Q: What does r²SCAN with spin–orbit coupling give for BiSnS<sub>2</sub>Cl in C2/m?
A: The valence spin splitting is 0.00 meV, the valence spin splitting coefficient α is 0.00 eV Å, the conduction spin splitting is 0.00 meV and the conduction spin splitting coefficient α is 0.00 eV Å.

Q: What does r²SCAN with spin–orbit coupling give for C<sub>26</sub>H<sub>18</sub>Br<sub>2</sub>N<sub>2</sub>Ni in P-1?
A: The valence spin splitting is 0.00 meV, the valence spin splitting coefficient α is 0.00 eV Å, the conduction spin splitting is 0.00 meV and the conduction spin splitting coefficient α is 0.00 eV Å.